Simulation summary

Within B2GP-PLYP-D3(BJ)//ωB97X-D3(BJ), gaseous (CH2SiH2)2 (name: 1,3-disilacyclobutane) is found to have a vertical ionization energy of 9.77 eV and an AIE of 9.11 eV. Within CCSD(T)//ωB97X-D3(BJ), gaseous SiMe2(vinyl) (name: dimethyl(vinyl)silicon) (remark: not checked against measurements) is found to have a vertical ionization energy of 7.09 eV, an AIE of 6.18 eV, a vertical electron affinity EA_v of 0.51 eV, an EA_adiab of 1.06 eV and a first VDE of the corresponding monoanion of 1.55 eV. gaseous GeH2(C2H4) (name: (ethylene)dihydridogermanium) was studied in B2GP-PLYP-D3(BJ)//ωB97X-D3(BJ) (remark: not checked against measurements), where its vertical ionization energy equals 8.33 eV, its AIE equals 7.78 eV, its EA (adiabatic, to the rearranged anion) equals 0.39 eV and its E(neutral) − E(anion) at the rearranged anion geometry equals 1.14 eV. Within B2GP-PLYP-D3(BJ)//ωB97X-D3(BJ), gaseous SiMe2(NH2) (name: amidodimethylsilicon) (remark: not checked against measurements) is found to have a vertical ionization energy of 6.77 eV, an AIE of 5.64 eV, a vertical electron affinity EA_v of 0.07 eV, an EA_adiab of 0.68 eV and a first VDE of the corresponding monoanion of 1.42 eV.